DFT results

A surface Zr atom (bonded to 6 O, and to O of the adsorbate; 1.7 Å below the adsorbate-free surface's top heavy atom) beside intact adsorbed iPrOH on hydroxylated m-ZrO2(-111) slab with 4.5 bridge-bonded OH per nm² of surface (adsorbed at an areal density of 0.75/nm²) was studied in HSE06 ΔSCF on r²SCAN+rVV10 geometries (remark: its lab check passed, but had no case like this; its calibration, in a metal, may not carry over; a bond of the surface opens; less sure for a transition metal in a compound), where its Zr 3d5/2 BE (vs. E_vac of the adsorbate-free surface, one-point calibration to experiment) equals 186.19 eV.
Within PBEsol ΔSCF on r²SCAN+rVV10 geometries, a Zr atom (in C7H12NZr; bonded to H, N and 5 C, and to O of the surface) of the adsorbed product of the step O-Zr(C5H5)(NMe2)2* → O-ZrH(C5H5)(NMe2)* + MeN=CH2 (earlier: ZrCp(NMe2)3 binds at O-H and loses NMe2 as HNMe2) on (101) surface of α-cristobalite SiO2 with a single-silanol density of 4.9 nm⁻² (adsorbed at an areal density of 0.61/nm²) (remark: its lab check passed, but had no case like this; its calibration, in a metal, may not carry over; the product may have lower forms; less sure for a transition metal in a compound) is found to have a Zr 3d5/2 BE (vs. E_vac of the adsorbate-free surface, one-point calibration to experiment) of 186.34 eV.